compound, symmetry, method, result
Ra7BaPd2Te2, P21/m, r2SCAN+rVV10, density 5.75 g cm⁻³; cohesive energy (E_coh) 3.14 eV atom⁻¹
Ag2Zn2ThSiO12As2, "C2/c, #15", r²SCAN, density 6.05 g cm⁻³; decomposition energy (negative if stable) 58 meV/atom; cohesive energy (E_coh) 4.85 eV atom⁻¹
cesium mercury cadmium fluoride (Cs2HgCdF6), "Fm-3m, #225", GGA-PBEsol, density 6.24 g cm⁻³
Ti3Ni2Sn3 intermetallic, "P3m1, #156", r2SCAN+rVV10, density 6.98 g cm⁻³; decomposition energy (negative if stable) 126 meV/atom; cohesive energy (E_coh) 4.80 eV atom⁻¹; DOS at EF 0.11 per eV per atom
lithium magnesium nitride (Li5MgN4), "P4/m, #83", r²SCAN, density 2.20 g cm⁻³; decomposition energy (negative if stable) 250 meV/atom; cohesive energy (E_coh) 3.14 eV atom⁻¹; DOS at EF 0.21 per eV per atom
LaAg3Zn2 intermetallic, "P6/mmm, #191", r²SCAN, density 8.23 g cm⁻³; decomposition energy (negative if stable) 33 meV/atom; cohesive energy (E_coh) 2.81 eV atom⁻¹; DOS at EF 0.52 per eV per atom
BeSiP2, "Pna2_1, #33", r²SCAN, density 2.46 g cm⁻³; decomposition energy (negative if stable) 13 meV/atom; cohesive energy (E_coh) 4.25 eV atom⁻¹
magnesium telluride (MgTe8), "C2, #5", r2SCAN+rVV10, density 5.85 g cm⁻³; decomposition energy (negative if stable) 68 meV/atom; cohesive energy (E_coh) 2.60 eV atom⁻¹
tantalum vanadium selenide (TaV2Se6), "P-31m, #162", r2SCAN+rVV10, density 6.48 g cm⁻³; decomposition energy (negative if stable) 6 meV/atom; cohesive energy (E_coh) 4.70 eV atom⁻¹; DOS at EF 0.37 per eV per atom
Mo4N3H, "P6_3/mmc, #194", GGA-PBEsol, density 9.36 g cm⁻³; decomposition energy (negative if stable) 19 meV/atom; DOS at EF 0.47 per eV per atom
Cs2NaNi3RhTe6, R-3m, r²SCAN, density 5.80 g cm⁻³; decomposition energy (negative if stable) 38 meV/atom; cohesive energy (E_coh) 3.32 eV atom⁻¹
potassium copper telluride (KCuTe), "P6_3/mmc, #194", r2SCAN+rVV10, density 4.56 g cm⁻³; decomposition energy (negative if stable) 2 meV/atom; cohesive energy (E_coh) 3.21 eV atom⁻¹